First-principles data

* m-hafnium oxide, hydrogen-calcium pair (Hᵢ–Ca_Hf), net spin moment: 1 μB for charge +2, 0 μB for charge +1: DFT-r2SCAN (remark: the same atoms are lower as another defect; one charge would lose its carrier to a band; the host also self-traps holes; from an extrapolated curve; such barriers missed their lab check, and real ones can be far lower) hole capture barrier E_b (classical, CCD, initial charge state q = +1) 0.28 eV, activation barrier for capture of a hole at charge +1, Marcus model 0.29 eV